First-principles data

DFT-r2SCAN predicts that Zn at the hcp Ru Σ13 (314̄0)[0001] symmetric tilt boundary (substituting for Ru 2.2 Å from the boundary plane, one solute atom per 0.83 nm²) (remark: this method missed its lab check) has a segregation energy relative to a substitutional site in bulk Ru (negative = favorable segregation) of -0.36 eV.